First-principles data

rock-salt ThC in Fm-3m by PBEsol -> electrical resistivity of a square nanowire 8 nm wide at 300 K 49.1 uOhm cm
tetragonal YRh₂Si₂ in I4/mmm, no. 139 by PBEsol -> electrical resistivity of a square nanowire 8 nm wide at 300 K 21.6 uOhm cm
rhombohedral Lu₂GeTe in R-3m, no. 166 by PBEsol -> electrical resistivity of a square nanowire 8 nm wide at 300 K 79.8 uOhm cm
tetragonal YAgSb₂ in P4/nmm, no. 129 by PBEsol -> electrical resistivity of a square nanowire 8 nm wide at 300 K 35.7 uOhm cm
tetragonal ordered Hf₀.₅Ti₀.₅Os in P4/mmm, no. 123 by PBEsol -> electrical resistivity of a square nanowire 8 nm wide at 300 K 24.8 uOhm cm
hexagonal MoBeB in P-6m2, no. 187 by PBEsol -> electrical resistivity of a square nanowire 8 nm wide at 300 K 14.9 uOhm cm
SrPd2As2 in I4/mmm by PBEsol -> electrical resistivity of a square nanowire 8 nm wide at 300 K 28.5 uOhm cm
hexagonal scandium antimonide in P6₃/mmc, no. 194 by PBEsol -> electrical resistivity of a square nanowire 8 nm wide at 300 K 48.4 uOhm cm
TlCu2Se2 in I4/mmm by PBEsol -> electrical resistivity of a square nanowire 8 nm wide at 300 K 42.4 uOhm cm
hexagonal BaPtSb in P-6m2, no. 187 by PBEsol -> electrical resistivity of a square nanowire 8 nm wide at 300 K 49.6 uOhm cm
SrPdP in P63/mmc by PBEsol -> electrical resistivity of a square nanowire 8 nm wide at 300 K 28.2 uOhm cm
LaIn3 in Pm-3m by PBEsol -> electrical resistivity of a square nanowire 8 nm wide at 300 K 31.8 uOhm cm
orthorhombic KBa₂Ge₂Cl in Cmmm, no. 65 by PBEsol -> electrical resistivity of a square nanowire 8 nm wide at 300 K 62.5 uOhm cm
trigonal KPtC₆Sb₂ in P3m1, no. 156 by PBEsol -> electrical resistivity of a square nanowire 8 nm wide at 300 K 32.2 uOhm cm
tetragonal ThSbAs in I4/mmm, no. 139 by PBEsol -> electrical resistivity of a square nanowire 8 nm wide at 300 K 30.9 uOhm cm
trigonal Rh₂IrZnAl₂ in P-3m1, no. 164 by PBEsol -> electrical resistivity of a square nanowire 8 nm wide at 300 K 18.3 uOhm cm
YMgGa in P4/nmm by PBEsol -> electrical resistivity of a square nanowire 8 nm wide at 300 K 62.2 uOhm cm
hexagonal strontium digallide in P6/mmm, no. 191 by PBEsol -> electrical resistivity of a square nanowire 8 nm wide at 300 K 41.6 uOhm cm
hexagonal Y₂SiBr in P6₃/mmc, no. 194 by PBEsol -> electrical resistivity of a square nanowire 8 nm wide at 300 K 37.8 uOhm cm
tetragonal ordered La₃In₀.₅Ga₀.₅ in P4/mmm, no. 123 by PBEsol -> electrical resistivity of a square nanowire 8 nm wide at 300 K 136.3 uOhm cm
hexagonal thorium diboride in P6/mmm, no. 191 by PBEsol -> electrical resistivity of a square nanowire 8 nm wide at 300 K 20.2 uOhm cm
tetragonal SrRhGe in P4/nmm, no. 129 by PBEsol -> electrical resistivity of a square nanowire 8 nm wide at 300 K 37.8 uOhm cm
hexagonal TlTaSe₂ in P-6m2, no. 187 by PBEsol -> electrical resistivity of a square nanowire 8 nm wide at 300 K 137.7 uOhm cm
rhombohedral Ca₂Pd₃Ge in R-3m, no. 166 by PBEsol -> electrical resistivity of a square nanowire 8 nm wide at 300 K 19.7 uOhm cm